Computed values

Crystal; System; Theory; Remark; Isotropic ¹¹⁵In HFCC [MHz]; ¹¹⁵In hyperfine coupling tensor principal component (smallest in magnitude) [MHz]; A_mid(¹¹⁵In) (hyperfine principal value of intermediate magnitude) [MHz]; Strongest principal hyperfine coupling to the indium-115 nucleus [MHz]
amorphous InGaZnO4 (a-InGaZnO4); "In atom (neighbours O at 2.07, 2.16, 2.21 and 2.21 Å; nearest metal In at 3.08 Å; 1.99 Å from the defect) with the most spin in its sphere at an O vacancy (charge +1; the missing O was bonded to 3 In and 1 Ga; nearest metals In at 2.0 Å, In at 2.1 Å, In at 2.4 Å, Ga at 2.4 Å and Ga at 2.9 Å)"; r²SCAN; "not checked against measurements; a learned potential made the glass; this method's Ga and In couplings were 30 to 70% too small in two measured radicals; the isotropic part lacks core polarization; this form is never the stable one in HSE06"; 4374; 4278; 4282; 4562